gaseous HfH(NMe2)⁺ (doublet, cation of: (dimethylamido)hydridohafnium) was studied in ωB97X-D3(BJ), where its Hirshfeld charge q(Hf) equals 1.00 e, its q_Hirshfeld(terminal H on central Hf) equals -0.12 e, its Hirshfeld partial charge of the N(CH3)2 ligand equals 0.13 e, its unpaired spin population on hafnium from Hirshfeld analysis equals 0.96, its integrated spin density on the monoatomic H ligand of the central Hf (Hirshfeld partitioning) equals 0.02 and its Hirshfeld spin density on the NMe2 ligand equals 0.03.
gaseous Hf(SiH3)(OMe)3⁻ (doublet, anion of: trimethoxo(silyl)hafnium) was studied in ωB97X-D3(BJ) (remark: the ion is at best metastable), where its Hirshfeld charge q(Hf) equals 0.47 e, its silyl group charge (Hirshfeld) equals -0.49 e, its lowest charge on any coordinated methoxy group from Hirshfeld population analysis equals -0.35 e, its max q_Hirshfeld(OMe ligand) equals -0.31 e, its unpaired spin population on hafnium from Hirshfeld analysis equals 0.75 and its Hirshfeld spin population of the silyl group equals 0.14.
Within ωB97X-D3(BJ), gaseous HfH2F⁺ (singlet, cation of: fluorodihydridohafnium) is found to have a Hirshfeld charge q(Hf) of 1.35 e, a Hirshfeld charge per H atom of -0.10 e and a Hirshfeld charge q(F) of -0.16 e.
gaseous Hf(OMe)3(SMe)⁻ (doublet, anion of: (methanethiolato)trimethoxohafnium) was studied in ωB97X-D3(BJ) (remark: the ion is at best metastable), where its Hirshfeld charge q(Hf) equals 0.43 e, its lowest charge on any coordinated methoxy group from Hirshfeld population analysis equals -0.35 e, its max q_Hirshfeld(OMe ligand) equals -0.34 e, its Hirshfeld charge on the methanethiolato ligand equals -0.39 e, its unpaired spin population on hafnium from Hirshfeld analysis equals 0.84 and its minimum Hirshfeld spin population on a single methoxide ligand equals 0.03.
Within ωB97X-D3(BJ), gaseous Hf(GeH3)Cl3 (name: trichloro(germyl)hafnium) is found to have a Hirshfeld charge q(Hf) of 0.60 e, a Hirshfeld charge on the germyl ligand of -0.12 e and a Hirshfeld charge per Cl atom of -0.16 e.
Within ωB97X-D3(BJ), gaseous HfCp2Cl2 (name: dichlorobis(cyclopentadienyl)hafnium) is found to have a Hirshfeld charge q(Hf) of 0.51 e, a partial charge per Cp ligand (Hirshfeld) of 0.01 e and a Hirshfeld charge per Cl atom of -0.27 e.
Within ωB97X-D3(BJ), gaseous HfCl3I⁻ (doublet, anion of: trichloroiodohafnium) is found to have a Hirshfeld charge q(Hf) of 0.31 e, a Hirshfeld charge per Cl atom of -0.33 e, a Hirshfeld charge q(I) of -0.34 e, an unpaired spin population on hafnium from Hirshfeld analysis of 0.83, a Hirshfeld ρs per Cl atom of 0.04 and an unpaired spin population on iodine from Hirshfeld analysis of 0.06.
gaseous HfOBr2⁺ (doublet, cation of: dibromooxohafnium) was studied in ωB97X-D3(BJ), where its Hirshfeld charge q(Hf) equals 1.06 e, its Hirshfeld charge q(O) equals -0.14 e, its Hirshfeld charge per Br atom equals 0.04 e, its unpaired spin population on hafnium from Hirshfeld analysis equals 0.01, its unpaired spin population on oxygen from Hirshfeld analysis equals 0.90 and its Hirshfeld ρs per Br atom equals 0.04.
Within ωB97X-D3(BJ), gaseous HfCp2(NH2)⁺ (singlet, cation of: amidobis(cyclopentadienyl)hafnium) is found to have a Hirshfeld charge q(Hf) of 0.72 e, a partial charge per Cp ligand (Hirshfeld) of 0.20 e and an amido ligand charge (Hirshfeld) of -0.10 e.
Within ωB97X-D3(BJ), gaseous HfI (name: hafnium monoiodide) is found to have a Hirshfeld charge q(Hf) of 0.16 e, a Hirshfeld charge q(I) of -0.16 e, an unpaired spin population on hafnium from Hirshfeld analysis of 1.00 and an unpaired spin population on iodine from Hirshfeld analysis of -0.01.
gaseous HfCpH2⁺ (singlet, cation of: (cyclopentadienyl)dihydridohafnium) was studied in ωB97X-D3(BJ), where its Hirshfeld charge q(Hf) equals 0.97 e, its Hirshfeld charge on the Cp ligand equals 0.31 e and its Hirshfeld charge on each terminal H atom bonded to the central Hf equals -0.14 e.
Within ωB97X-D3(BJ), gaseous Hf(NH2)2⁺ (doublet, cation of: diamidohafnium) is found to have a Hirshfeld charge q(Hf) of 1.04 e, a partial charge carried by each NH₂ moiety in the Hirshfeld scheme of -0.02 e, an unpaired spin population on hafnium from Hirshfeld analysis of 0.97 and a Hirshfeld spin on each NH2 group of 0.02.
gaseous HfMe(NMe2)⁻ (doublet, anion of: (dimethylamido)(methyl)hafnium) was studied in ωB97X-D3(BJ) (remark: more diffuse functions might bind the anion more), where its Hirshfeld charge q(Hf) equals -0.20 e, its Hirshfeld (stockholder) charge of the coordinated methyl group equals -0.41 e, its Hirshfeld partial charge of the N(CH3)2 ligand equals -0.40 e, its unpaired spin population on hafnium from Hirshfeld analysis equals 0.96, its integrated Hirshfeld spin density on the methyl group equals 0.01 and its Hirshfeld spin density on the NMe2 ligand equals 0.02.
gaseous Hf(SiH3)Cl3⁺ (doublet, cation of: trichloro(silyl)hafnium) was studied in ωB97X-D3(BJ), where its Hirshfeld charge q(Hf) equals 0.77 e, its silyl group charge (Hirshfeld) equals 0.44 e, its Hirshfeld charge per Cl atom equals -0.07 e, its unpaired spin population on hafnium from Hirshfeld analysis equals 0.39, its Hirshfeld spin population of the silyl group equals 0.60 and its Hirshfeld ρs per Cl atom equals 0.01.
gaseous HfOBr (name: bromooxohafnium) was studied in ωB97X-D3(BJ), where its Hirshfeld charge q(Hf) equals 0.69 e, its Hirshfeld charge q(O) equals -0.48 e, its Hirshfeld charge q(Br) equals -0.20 e, its unpaired spin population on hafnium from Hirshfeld analysis equals 0.96, its unpaired spin population on oxygen from Hirshfeld analysis equals 0.00 and its unpaired spin population on bromine from Hirshfeld analysis equals 0.03.
gaseous HfCp2Me2⁺ (doublet, cation of: bis(cyclopentadienyl)dimethylhafnium) was studied in ωB97X-D3(BJ), where its Hirshfeld charge q(Hf) equals 0.59 e, its partial charge per Cp ligand (Hirshfeld) equals 0.16 e, its minimum Hirshfeld partial charge on any one CH3 ligand equals -0.18 e, its most positive Hirshfeld ligand charge q(CH3) equals 0.26 e, its unpaired spin population on hafnium from Hirshfeld analysis equals 0.14 and its lowest Hirshfeld spin population on one cyclopentadienyl ligand equals 0.01.